{"compound": "Cs2LiNiF6 (cesium lithium nickel fluoride)", "space_group": "C2/m, monoclinic", "method": "r2SCAN+U", "magnetisation [T]": 0.070}
{"compound": "Sr3Ni4Ge4 (strontium nickel germanide)", "space_group": "I-43m, cubic", "method": "DFT (r2SCAN)", "magnetisation [T]": 0.10, "spin polarisation at Fermi level [%]": 21}
{"compound": "TlNpO5P", "space_group": "C2/c, monoclinic", "method": "r2SCAN+U", "magnetisation [T]": 0.27}
{"compound": "BaSn2VF8 (barium tin vanadium fluoride)", "space_group": "P-1, triclinic", "method": "r2SCAN+U", "magnetisation [T]": 0.18}
{"compound": "Cs3Ce2PuSe6", "space_group": "C2/m", "method": "r2SCAN+rVV10", "magnetisation [T]": 0.20}
{"compound": "SrLaFe2O6 (strontium lanthanum iron oxide)", "space_group": "R32, rhombohedral", "method": "r2SCAN+U", "magnetisation [T]": 0.89, "spin polarisation at Fermi level [%]": 100}
{"compound": "Ca6Zn2N (calcium zinc nitride)", "space_group": "P21/c, monoclinic", "method": "DFT (r2SCAN)", "magnetisation [T]": 0.021, "spin polarisation at Fermi level [%]": 14}
{"compound": "CeBiSe2F2", "space_group": "R-3m", "method": "DFT (r2SCAN)", "magnetisation [T]": 0.081}
{"compound": "Li2AgMnCl6 (lithium silver manganese chloride)", "space_group": "P1, triclinic", "method": "r2SCAN+U", "magnetisation [T]": 0.22, "spin polarisation at Fermi level [%]": 100}
{"compound": "intermetallic NiIrCu2", "space_group": "P4mm, tetragonal", "method": "DFT (r2SCAN)", "magnetisation [T]": 0.34, "spin polarisation at Fermi level [%]": 12}
{"compound": "intermetallic V4Mn3Ga", "space_group": "Pmmm, orthorhombic", "method": "DFT (r2SCAN)", "magnetisation [T]": 0.11, "spin polarisation at Fermi level [%]": 28}
{"compound": "intermetallic Pd3Au", "space_group": "Imm2, orthorhombic", "method": "DFT (r2SCAN)", "magnetisation [T]": 0.16, "spin polarisation at Fermi level [%]": -65}
{"compound": "K2Cu3CoF12 (potassium copper cobalt fluoride)", "space_group": "P-1, triclinic", "method": "r2SCAN+U", "magnetisation [T]": 0.093}
{"compound": "Na4Pa3NpN8 (sodium protactinium neptunium nitride)", "space_group": "R-3m, rhombohedral", "method": "DFT (r2SCAN)", "magnetisation [T]": 0.095}
{"compound": "intermetallic MgTiAu2", "space_group": "Pmmm, orthorhombic", "method": "DFT (r2SCAN)", "magnetisation [T]": 0.17, "spin polarisation at Fermi level [%]": 18}
{"compound": "Y8C3As2", "space_group": "C2/m, monoclinic", "method": "DFT (r2SCAN)", "magnetisation [T]": 0.12, "spin polarisation at Fermi level [%]": 35}
{"compound": "Ce6Mg23Si", "space_group": "Fm-3m", "method": "DFT (r2SCAN)", "magnetisation [T]": 0.12, "spin polarisation at Fermi level [%]": 17}
{"compound": "InPuSn2Cl8 (indium plutonium tin chloride)", "space_group": "P-1, triclinic", "method": "r2SCAN+rVV10", "magnetisation [T]": 0.16}
{"compound": "intermetallic NbVNi14", "space_group": "P4/mmm, tetragonal", "method": "DFT (r2SCAN)", "magnetisation [T]": 0.31, "spin polarisation at Fermi level [%]": -81}
{"compound": "SrCa2PuO6", "space_group": "R3", "method": "DFT (r2SCAN)", "magnetisation [T]": 0.15}
{"compound": "Ba2UBe2As4", "space_group": "C2/m", "method": "DFT (r2SCAN)", "magnetisation [T]": 0.10, "spin polarisation at Fermi level [%]": 99}
{"compound": "intermetallic V6Cr5Ni", "space_group": "Immm, orthorhombic", "method": "DFT (r2SCAN)", "magnetisation [T]": 0.070, "spin polarisation at Fermi level [%]": -71}
{"compound": "intermetallic V2MoFe", "space_group": "Fm-3m, cubic", "method": "DFT (r2SCAN)", "magnetisation [T]": 0.11, "spin polarisation at Fermi level [%]": 15}
{"compound": "CoRh2Al3", "space_group": "P4/mmm", "method": "DFT (r2SCAN)", "magnetisation [T]": 0.073, "spin polarisation at Fermi level [%]": 42}